| Compound | Symmetry | Method | Remark | Electronic term of the EO tensor element r11 [pm/V] | Electronic term of the EO tensor element r23 [pm/V] | Electronic term of the EO tensor element r42 [pm/V] | Electronic term of the EO tensor element r53 [pm/V] | Electronic term of the EO tensor element r62 [pm/V] | Electronic term of the EO tensor element r31 [pm/V] |
|---|---|---|---|---|---|---|---|---|---|
| NaNbS₆ | Cc | r²SCAN | signs depend on the cell's orientation | -1.75 | 0.82 | 0.58 | -0.37 | 0.49 | -0.26 |